DFT results

Sc3GeS2 [P-3m1], (11-20) surface, 7.4 Å film by SG4 (remark: doubtful: it includes the strain energy of another functional's geometry) => γ_surf 1.32 J/m2
InNTi₃(1 0 0) surface [C2/m, #12], 8.9 Å film by DFT (r2SCAN) => γ_surf 1.68 J/m2
Mg₃Rh₄Ti [P4/mmm, #123], substitutional Pd on the Rh site, 1 in 16 by DFT (r2SCAN) => lattice parameter along the a axis 4.347 Å, cell length c 6.200 Å, average nearest-neighbor distance at the 14-coordinate dopant site 2.858 Å, atomic volume change ΔΩ/Ω0 0.345 %
SrPdSb [P63/mmc] by PET-OMat-S (machine-learned potential) => elastic modulus C44 19.68 GPa, ν_VRH 0.352, vL (polycrystal) 3.520 km/s, polycrystalline transverse sound velocity 1.681 km/s, θD from the mean sound velocity 185.7 K